Computed values

Crystal, Space group, Case, Method, Remark, Result
Ti2AlN, "P6_3/mmc, no. 194", "vacancy-mediated migration of Os, replacing aluminum, with an aluminum-site vacancy as its partner", optB86b-vdW on r²SCAN geometries, the same calculation in r2SCAN missed its lab check; diffusion in real samples may be far faster, equilibrium-vacancy diffusion activation energy with μ_Al set to bulk Al 4.06 eV
titanium trialuminide (TiAl3), "I4/mmm, no. 139", "vacancy-mediated migration of Rh, initial Rh substitution on the Al sublattice with an Al vacancy, most stable pair places Rh on a Ti site, chemical-potential bounds set by the pure elements or zero vacancy formation energy, no other compounds considered", r²SCAN, this method missed its lab check; diffusion in real samples may be far faster, "activation energy of diffusion with equilibrium vacancies, Ti-rich 2.90 eV; activation energy of diffusion with equilibrium vacancies, Al-rich 3.48 eV"
copper dialuminide (CuAl2), "I4/mcm, no. 140", "vacancy-mediated migration of La, Al-site species + V_Al pair, chemical-potential range cut off by elemental precipitation or spontaneous vacancies, stability against other compounds not imposed", PBEsol on r²SCAN geometries, the same calculation in r2SCAN missed its lab check; an upper bound; diffusion in real samples may be far faster, "activation energy of diffusion with equilibrium vacancies, Cu-rich 1.72 eV; activation energy of diffusion with equilibrium vacancies, Al-rich 1.98 eV"
zirconium disilicide (ZrSi2), "Cmcm, no. 63", "vacancy-mediated migration of Cd, Si-site substitution with a V_Si partner, c < a < b setting, rich conditions bounded by elemental references or zero vacancy formation energy, other phases neglected", r²SCAN, this method missed its lab check; diffusion in real samples may be far faster, "activation energy of diffusion with equilibrium vacancies, Zr-rich 1.42 eV; activation energy of diffusion with equilibrium vacancies, Si-rich 2.21 eV"
Nb4N3, "I4/mmm, no. 139", "vacancy-mediated migration of Ta, Nb-site species + V_Nb pair, chemical-potential range cut off by elemental precipitation or spontaneous vacancies, stability against other compounds not imposed", r²SCAN, this method missed its lab check; diffusion in real samples may be far faster, "activation energy of diffusion with equilibrium vacancies, Nb-rich 5.15 eV; activation energy of diffusion with equilibrium vacancies, N-rich 3.52 eV"
zirconium (Zr), "P6_3/mmc, no. 194", "vacancy-mediated migration of Li, replacing zirconium, with a zirconium-site vacancy as its partner", r²SCAN, this method missed its lab check on differences between solutes, diffusion activation energy at the equilibrium vacancy concentration 2.83 eV; activation energy of diffusion at a fixed vacancy concentration 0.53 eV
Ni3Si, Pm-3m, "Zr migration by the vacancy mechanism, on Ni's site, paired with a vacancy of Ni, rich limits set by the pure elements or spontaneous vacancies, ignoring other compounds", RPBE on r²SCAN geometries, the same calculation in r2SCAN missed its lab check; diffusion in real samples may be far faster, "activation energy of diffusion with equilibrium vacancies, Ni-rich 1.93 eV; activation energy of diffusion with equilibrium vacancies, Si-rich 1.36 eV"
niobium disilicide (NbSi2), "P6_222, no. 180", "vacancy-mediated migration of Ir, Nb-site species + V_Nb pair, chemical-potential range cut off by elemental precipitation or spontaneous vacancies, stability against other compounds not imposed", optB86b-vdW on r²SCAN geometries, the same calculation in r2SCAN missed its lab check; an upper bound; diffusion in real samples may be far faster, "activation energy of diffusion with equilibrium vacancies, Nb-rich 8.08 eV; activation energy of diffusion with equilibrium vacancies, Si-rich 6.49 eV"
TiAlN2, I41/amd, "Be migration by the vacancy mechanism, an ordered alloy, on N's site, paired with a vacancy of N", RPBE on r²SCAN geometries, the same calculation in r2SCAN missed its lab check; diffusion in real samples may be far faster, "diffusion activation energy at the equilibrium vacancy concentration, N2 reference 4.56 eV"
dinickel silicide (Ni2Si), "Pnma, no. 62", "vacancy-mediated migration of Cd, Ni-site species + V_Ni pair, cell setting b < a < c, chemical-potential range cut off by elemental precipitation or spontaneous vacancies, stability against other compounds not imposed", optB86b-vdW on r²SCAN geometries, the same calculation in r2SCAN missed its lab check; diffusion in real samples may be far faster, "activation energy of diffusion with equilibrium vacancies, Ni-rich 2.16 eV; activation energy of diffusion with equilibrium vacancies, Si-rich 1.36 eV"
hafnium nitride (HfN), "Fm-3m, no. 225", "vacancy-mediated migration of In, N-site species + V_N pair, chemical-potential range cut off by elemental precipitation or spontaneous vacancies, stability against other compounds not imposed", optB86b-vdW on r²SCAN geometries, the same calculation in r2SCAN missed its lab check; diffusion in real samples may be far faster, "activation energy of diffusion with equilibrium vacancies, Hf-rich 2.90 eV; activation energy of diffusion with equilibrium vacancies, N-rich 4.56 eV"
titanium carbide (TiC), "Fm-3m, no. 225", "vacancy-mediated migration of Sn, C-site species + V_C pair, chemical-potential range cut off by elemental precipitation or spontaneous vacancies, stability against other compounds not imposed", optB86b-vdW on r²SCAN geometries, the same calculation in r2SCAN missed its lab check; diffusion in real samples may be far faster, "activation energy of diffusion with equilibrium vacancies, Ti-rich 2.78 eV; activation energy of diffusion with equilibrium vacancies, C-rich 3.65 eV"
vanadium nitride (VN), "P-6m2, no. 187", "vacancy-mediated migration of Be, at a V lattice site with a paired V vacancy, rich limits bounded by the pure elements or by spontaneously forming vacancies, no competing compounds included", RPBE on r²SCAN geometries, the same calculation in r2SCAN missed its lab check; a structure wasn't relaxed in its final electronic state; diffusion in real samples may be far faster, "activation energy of diffusion with equilibrium vacancies, V-rich 5.36 eV; activation energy of diffusion with equilibrium vacancies, N-rich 3.41 eV"
tantalum nitride (TaN), "P-6m2, no. 187", "vacancy-mediated migration of Rh, Ta-site species + V_Ta pair, chemical-potential range cut off by elemental precipitation or spontaneous vacancies, stability against other compounds not imposed", optB86b-vdW on r²SCAN geometries, the same calculation in r2SCAN missed its lab check; diffusion in real samples may be far faster, "activation energy of diffusion with equilibrium vacancies, Ta-rich 6.40 eV; activation energy of diffusion with equilibrium vacancies, N-rich 3.73 eV"
rhodium aluminide (RhAl), "Pm-3m, no. 221", "vacancy-mediated migration of Ge, Rh-site species + V_Rh pair, chemical-potential range cut off by elemental precipitation or spontaneous vacancies, stability against other compounds not imposed", PBEsol on r²SCAN geometries, the same calculation in r2SCAN missed its lab check; an upper bound; diffusion in real samples may be far faster, "activation energy of diffusion with equilibrium vacancies, Rh-rich 5.19 eV; activation energy of diffusion with equilibrium vacancies, Al-rich 3.26 eV"
titanium monosilicide (TiSi), "Pnma, no. 62", "vacancy-mediated migration of Mg, substituting for Si, with an Si vacancy partner, cell setting b < c < a, rich conditions bounded by the elemental phases or by spontaneous vacancy formation, other compounds neglected", optB86b-vdW on r²SCAN geometries, the same calculation in r2SCAN missed its lab check; an upper bound; diffusion in real samples may be far faster, "activation energy of diffusion with equilibrium vacancies, Ti-rich 3.99 eV; activation energy of diffusion with equilibrium vacancies, Si-rich 5.54 eV"
RuTi, Pm-3m, "Cr migration by the vacancy mechanism, on Ru's site, paired with a vacancy of Ru, rich limits set by the pure elements or spontaneous vacancies, ignoring other compounds", optB86b-vdW on r²SCAN geometries, the same calculation in r2SCAN missed its lab check; an upper bound; diffusion in real samples may be far faster, "activation energy of diffusion with equilibrium vacancies, Ru-rich 6.80 eV; activation energy of diffusion with equilibrium vacancies, Ti-rich 5.28 eV"
HfB2, P6/mmm, "Nb migration by the vacancy mechanism, on Hf's site, paired with a vacancy of Hf, rich limits set by the pure elements or spontaneous vacancies, ignoring other compounds", PBEsol on r²SCAN geometries, the same calculation in r2SCAN missed its lab check; may not be converged with the cell's size; diffusion in real samples may be far faster, "activation energy of diffusion with equilibrium vacancies, Hf-rich 12.02 eV; activation energy of diffusion with equilibrium vacancies, B-rich 8.78 eV"
W2C, P-31m, "Bi migration by the vacancy mechanism, on W's site, paired with a vacancy of W, rich limits set by the pure elements or spontaneous vacancies, ignoring other compounds", RPBE on r²SCAN geometries, the same calculation in r2SCAN missed its lab check; diffusion in real samples may be far faster, "activation energy of diffusion with equilibrium vacancies, W-rich 3.35 eV; activation energy of diffusion with equilibrium vacancies, C-rich 3.30 eV"
Au, Fm-3m, "Cd migration by the vacancy mechanism, on Au's site, paired with a vacancy of Au", r²SCAN, this method missed its lab check on differences between solutes, diffusion activation energy at the equilibrium vacancy concentration 0.87 eV; activation energy of diffusion at a fixed vacancy concentration 0.44 eV
CoSi2, Fm-3m, "K migration by the vacancy mechanism, on Si's site, paired with a vacancy of Si, rich limits set by the pure elements or spontaneous vacancies, ignoring other compounds", optB86b-vdW on r²SCAN geometries, the same calculation in r2SCAN missed its lab check; an upper bound; diffusion in real samples may be far faster, "activation energy of diffusion with equilibrium vacancies, Co-rich 1.19 eV; activation energy of diffusion with equilibrium vacancies, Si-rich 1.86 eV"
zirconium diboride (ZrB2), "P6/mmm, no. 191", "vacancy-mediated migration of Y, Zr-site species + V_Zr pair, chemical-potential range cut off by elemental precipitation or spontaneous vacancies, stability against other compounds not imposed", RPBE on r²SCAN geometries, the same calculation in r2SCAN missed its lab check; may not be converged with the cell's size; diffusion in real samples may be far faster, "activation energy of diffusion with equilibrium vacancies, Zr-rich 10.95 eV; activation energy of diffusion with equilibrium vacancies, B-rich 7.97 eV"
zirconium nitride (ZrN), "Fm-3m, no. 225", "vacancy-mediated migration of Os, Zr-site species + V_Zr pair, chemical-potential range cut off by elemental precipitation or spontaneous vacancies, stability against other compounds not imposed", r²SCAN, this method missed its lab check; a structure wasn't relaxed in its final electronic state; diffusion in real samples may be far faster, "activation energy of diffusion with equilibrium vacancies, Zr-rich 4.66 eV; activation energy of diffusion with equilibrium vacancies, N-rich 2.45 eV"
Ni2Al3, "P-3m1, no. 164", "vacancy-mediated migration of Zr, Al-site species + V_Al pair, chemical-potential range cut off by elemental precipitation or spontaneous vacancies, stability against other compounds not imposed", RPBE on r²SCAN geometries, the same calculation in r2SCAN missed its lab check; an upper bound; diffusion in real samples may be far faster, "activation energy of diffusion with equilibrium vacancies, Ni-rich 2.30 eV; activation energy of diffusion with equilibrium vacancies, Al-rich 3.29 eV"
molybdenum phosphide (MoP), "P-6m2, no. 187", "vacancy-mediated migration of Fe, P-site species + V_P pair, chemical-potential range cut off by elemental precipitation or spontaneous vacancies, stability against other compounds not imposed", r²SCAN, this method missed its lab check; an upper bound; diffusion in real samples may be far faster, "activation energy of diffusion with equilibrium vacancies, Mo-rich 3.65 eV; activation energy of diffusion with equilibrium vacancies, P-rich 5.06 eV"
titanium disilicide (TiSi2), "Cmcm, no. 63", "vacancy-mediated migration of Ir, on the Si site, paired with a V_Si, axes a < c < b, rich limits from the pure elements or spontaneous vacancy formation, competing phases ignored", r²SCAN, this method missed its lab check; diffusion in real samples may be far faster, "activation energy of diffusion with equilibrium vacancies, Ti-rich 1.45 eV; activation energy of diffusion with equilibrium vacancies, Si-rich 2.15 eV"
Nb2N, P-31m, "Au migration by the vacancy mechanism, on Nb's site, paired with a vacancy of Nb, rich limits set by the pure elements or spontaneous vacancies, ignoring other compounds", RPBE on r²SCAN geometries, the same calculation in r2SCAN missed its lab check; diffusion in real samples may be far faster, "activation energy of diffusion with equilibrium vacancies, Nb-rich 5.41 eV; activation energy of diffusion with equilibrium vacancies, N-rich 4.19 eV"
ScAl, "Pm-3m, no. 221", "vacancy-mediated migration of Be, Al-site species + V_Al pair, chemical-potential range cut off by elemental precipitation or spontaneous vacancies, stability against other compounds not imposed", optB86b-vdW on r²SCAN geometries, "the same calculation in r2SCAN missed its lab check; the whole cell distorts, so it may depend on the cell's size; an upper bound; diffusion in real samples may be far faster", "activation energy of diffusion with equilibrium vacancies, Sc-rich 3.03 eV; activation energy of diffusion with equilibrium vacancies, Al-rich 3.99 eV"
OsAl, "Pm-3m, no. 221", "vacancy-mediated migration of Rh, Al-site species + V_Al pair, chemical-potential range cut off by elemental precipitation or spontaneous vacancies, stability against other compounds not imposed", optB86b-vdW on r²SCAN geometries, "the same calculation in r2SCAN missed its lab check; a lower, disordered structure isn't counted; an upper bound; diffusion in real samples may be far faster", "activation energy of diffusion with equilibrium vacancies, Os-rich 5.62 eV; activation energy of diffusion with equilibrium vacancies, Al-rich 6.36 eV"
tantalum disilicide (TaSi2), "P6_222, no. 180", "vacancy-mediated migration of Ir, Ta-site species + V_Ta pair, chemical-potential range cut off by elemental precipitation or spontaneous vacancies, stability against other compounds not imposed", optB86b-vdW on r²SCAN geometries, the same calculation in r2SCAN missed its lab check; an upper bound; a lower path may be missing; diffusion in real samples may be far faster, "activation energy of diffusion with equilibrium vacancies, Ta-rich 8.38 eV; activation energy of diffusion with equilibrium vacancies, Si-rich 7.02 eV"
ruthenium aluminide (RuAl), "Pm-3m, no. 221", "vacancy-mediated migration of In, Al-site species + V_Al pair, chemical-potential range cut off by elemental precipitation or spontaneous vacancies, stability against other compounds not imposed", RPBE on r²SCAN geometries, the same calculation in r2SCAN missed its lab check; a structure wasn't relaxed in its final electronic state; an upper bound; the vacancy wasn't relaxed in its final electronic state; diffusion in real samples may be far faster, "activation energy of diffusion with equilibrium vacancies, Ru-rich 5.00 eV; activation energy of diffusion with equilibrium vacancies, Al-rich 6.27 eV"
trimolybdenum silicide (Mo3Si), "Pm-3n, no. 223", "vacancy-mediated migration of K, Mo-site species + V_Mo pair, chemical-potential range cut off by elemental precipitation or spontaneous vacancies, stability against other compounds not imposed", RPBE on r²SCAN geometries, the same calculation in r2SCAN missed its lab check; diffusion in real samples may be far faster, "activation energy of diffusion with equilibrium vacancies, Mo-rich 3.78 eV; activation energy of diffusion with equilibrium vacancies, Si-rich 3.37 eV"